- CaFe2O4-type BaLa2O4, native lanthanum interstitial (La(i)), in the growth regime where the defect forms most readily: r²SCAN with HSE06 band edges (remark: further charges may be stable) midgap formation energy 0.58 eV
- NiPdSi2 (P21/m, no. 11), neutral vacancy on the palladium sublattice (VPd), Pd-rich growth conditions: r²SCAN unrelaxed E_form 2.69 eV, variation of the total magnetic moment 0.0 μB
- Hg2CdSeS2 (Cmc21), (100) surface, ending in HgS over CdSe: r²SCAN+rVV10 surface relaxation Δz of the outer S atoms (relative to the slab center, outward positive) -0.01 Å, surface relaxation Δz of the outer Hg atoms (relative to the slab center, outward positive) -0.31 Å
- Mg2FeNbO6 (R3), (11-20) surface, ending in O over O, O and Mg2FeNb, from the bulk band edges: HSE electron affinity 4.0 eV